DFT results

In2La2PtRh3 (space group #156)
functional: r2SCAN
5d orbital population per La atom (occupied states): 2.0
occupied La 5d band center relative to the Fermi level: -2.46 eV
4f orbital population per La atom (occupied states): 0.2
occupied La 4f band center relative to the Fermi level: -1.76 eV
4d orbital population per Rh atom (occupied states): 8.5
occupied Rh 4d band center relative to the Fermi level: -1.87 eV

AgBa4BrI2 (space group #10)
functional: r2SCAN+rVV10
minimum Ag–Ba interatomic distance: 3.28 Å
minimum Ba–Br interatomic distance: 3.35 Å
minimum Ba–I interatomic distance: 3.53 Å